First-principles data

Q: What does HSE06 ΔSCF on r2SCAN+rVV10 geometries give for a surface Ga atom (bonded to H and 3 N; 0.1 Å above the adsorbate-free surface's top heavy atom) beside reacted GeH4 (split into GeH3 (on N) and H (on Ga)) on clean GaN(101̄0) (surface coverage 1.01 nm⁻²) (remark: its lab check passed, but had no case like this; other products may be lower)?
A: The core-level Ga 2p3/2 binding-energy shift (relative to the substrate's own line) is 0.37 eV.